Calculated properties

We ran CCSD(T)//ωB97X-D3(BJ) on the gas-phase ligand-exchange reaction WH$_3$Cl$_2$ + BH$_3$ → WH$_4$Cl + BH$_2$Cl (remark: not checked against measurements; strong spin-orbit coupling is left out) and found that its heat of reaction ΔH at 298 K is 56.7 kJ mol⁻¹.
When the gas-phase protolysis Co(Me-amd)2 + HI → Co(Me-amd)I + HMe-amd (HMe-amd: N,N'-dimethylacetamidine, Me-amd: N,N'-dimethylacetamidinate) is calculated with r2SCAN-D4//ωB97X-D3(BJ) (remark: the same calculation in ωB97M-V missed its lab check on transition metals' reaction enthalpies), the heat of reaction ΔH at 298 K is -55.9 kJ mol⁻¹.
We ran PW6B95-D3(BJ)//ωB97X-D3(BJ) on the O-transfer channel of the gas-phase Ru(CH$_2$CHCHCH$_2$)(CO)$_2$ + N$_2$O reaction leading to RuO(CH$_2$CHCHCH$_2$)(CO)$_2$ + N$_2$ (remark: the same calculation in ωB97M-V missed its lab check on transition metals' reaction enthalpies) and found that its heat of reaction ΔH at 298 K is -84.2 kJ mol⁻¹.
When the reaction of Zr(NH$_2$)$_2$Cl$_2$ with NH$_3$ to form Zr(NH$_2$)$_3$Cl and HCl in the gas phase is calculated with r2SCAN-D4//ωB97X-D3(BJ) (remark: the same calculation in ωB97M-V missed its lab check on transition metals' reaction enthalpies), the heat of reaction ΔH at 298 K is 98.0 kJ mol⁻¹.
When the gas-phase abstraction Al(CH$_3$CH(CH$_3$)O)(CH$_3$)$_2$ + O -> Al(CH$_3$CH(CH$_2$)O)(CH$_3$)$_2$ + OH is calculated with ωB97M-V//ωB97X-D3(BJ), the heat of reaction ΔH at 298 K is -1.0 kJ mol⁻¹, the reaction free energy ΔG at 100 °C and 1 bar is -9.7 kJ mol⁻¹, the reaction free energy ΔG at 200 °C and 1 bar is -12.6 kJ mol⁻¹, the reaction free energy ΔG at 300 °C and 1 bar is -15.6 kJ mol⁻¹ and the reaction free energy ΔG at 400 °C and 1 bar is -18.7 kJ mol⁻¹.
When the oxidative addition Ni(CO)$_3$(g) + SiHCl$_3$(g) → NiH(SiCl$_3$)(CO)$_3$(g) is calculated with r2SCAN-D4//ωB97X-D3(BJ) (remark: the same calculation in ωB97M-V missed its lab check on transition metals' reaction enthalpies; the bond is only partly broken in the product), the heat of reaction ΔH at 298 K is -39.0 kJ mol⁻¹.
We ran ωB97M-V//ωB97X-D3(BJ) on the gas-phase protolysis Ru(CH3)Cp(CO)2 + HI → Ru(CH3)I(CO)2 + CpH (remark: this method missed its lab check on transition metals' reaction enthalpies) and found that its heat of reaction ΔH at 298 K is 108.2 kJ mol⁻¹, its reaction free energy ΔG at 100 °C and 1 bar is 88.4 kJ mol⁻¹, its reaction free energy ΔG at 200 °C and 1 bar is 83.4 kJ mol⁻¹, its reaction free energy ΔG at 300 °C and 1 bar is 78.5 kJ mol⁻¹ and its reaction free energy ΔG at 400 °C and 1 bar is 73.9 kJ mol⁻¹.
When Nb(CH$_3$O)$_5$ + OH → Nb(CH$_3$O)$_4$(HCHO) + H$_2$O (abstraction, gas phase) is calculated with r2SCAN-D4//ωB97X-D3(BJ) (remark: the same calculation in ωB97M-V missed its lab check on transition metals' reaction enthalpies), the heat of reaction ΔH at 298 K is -114.7 kJ mol⁻¹.
We ran ωB97M-V//ωB97X-D3(BJ) on the gas-phase protolysis PtCl2(CO)2 + CH3SH → Pt(CH3S)Cl(CO)2 + HCl (remark: this method missed its lab check on transition metals' reaction enthalpies) and found that its heat of reaction ΔH at 298 K is -1.4 kJ mol⁻¹, its reaction free energy ΔG at 100 °C and 1 bar is 7.6 kJ mol⁻¹, its reaction free energy ΔG at 200 °C and 1 bar is 10.2 kJ mol⁻¹, its reaction free energy ΔG at 300 °C and 1 bar is 12.8 kJ mol⁻¹ and its reaction free energy ΔG at 400 °C and 1 bar is 15.3 kJ mol⁻¹.
We ran r2SCAN-D4//ωB97X-D3(BJ) on the gas-phase protolysis Ir(acac)3 + CH3OH → Ir(CH3O)(acac)2 + Hacac (Hacac: acetylacetone (enol), acac: acetylacetonate) (remark: the same calculation in ωB97M-V missed its lab check on transition metals' reaction enthalpies) and found that its heat of reaction ΔH at 298 K is 160.4 kJ mol⁻¹.
We ran r2SCAN-D4//ωB97X-D3(BJ) on the ligand swap between SiHCl$_3$ and Si(CH$_3$)$_3$(N(CH$_3$)$_2$) in the gas phase, forming SiHCl$_2$N(CH$_3$)$_2$ + SiCl(CH$_3$)$_3$ (remark: not checked against measurements) and found that its heat of reaction ΔH at 298 K is -41.4 kJ mol⁻¹.
We ran r2SCAN-D4//ωB97X-D3(BJ) on the gas-phase ligand-exchange reaction TaH$_2$(CH$_3$O)$_3$ + SiH$_4$ → TaH$_3$(CH$_3$O)$_2$ + SiH$_3$OCH$_3$ (remark: not checked against measurements) and found that its heat of reaction ΔH at 298 K is 73.9 kJ mol⁻¹.
We ran CCSD(T)//ωB97X-D3(BJ) on the gas-phase ligand exchange RuHCl(CO)3 + AlH3 → RuH2(CO)3 + AlH2Cl (remark: not checked against measurements) and found that its heat of reaction ΔH at 298 K is -68.3 kJ mol⁻¹.
We ran CCSD(T)//ωB97X-D3(BJ) on the gas-phase insertion SiH(CH3)3 + SiCl2 → CH3SiH(CH3)SiCl2CH3 and found that its heat of reaction ΔH at 298 K is -152.8 kJ mol⁻¹.
We ran CCSD(T)//ωB97X-D3(BJ) on the gas-phase ligand-exchange reaction SnH(CH$_3$)$_3$ + SiH$_4$ → SnH$_2$(CH$_3$)$_2$ + SiH$_3$CH$_3$ (remark: not checked against measurements) and found that its heat of reaction ΔH at 298 K is -10.3 kJ mol⁻¹.
When the reaction of W(NH$_2$)$_2$Br$_3$ with NH$_3$ to form W(NH$_2$)$_3$Br$_2$ and HBr in the gas phase is calculated with PW6B95-D3(BJ)//ωB97X-D3(BJ) (remark: the same calculation in ωB97M-V missed its lab check on transition metals' reaction enthalpies; strong spin-orbit coupling is left out), the heat of reaction ΔH at 298 K is 35.4 kJ mol⁻¹.